DFT results

Task: estimate the r2SCAN result for a Ga atom (bonded to 5 O; 3.83 Å from the defect) at interstitial H (charge +1; as a hydroxyl; nearest metals In at 2.3 Å, Ga at 2.4 Å, In at 2.5 Å, Ga at 2.6 Å and Ga at 2.9 Å) in amorphous form of InGaZnO$_4$ (remark: not checked against measurements; a learned potential made the glass; without the cell's charged background, about 0.2 eV higher per unit of positive charge; with the core hole its sign may differ).
Answer: initial-state Ga 1s binding-energy shift (relative to its element's mean in the defect-free film) -0.08 eV and initial-state Ga 1s binding-energy shift (relative to the same atom without the defect) 0.01 eV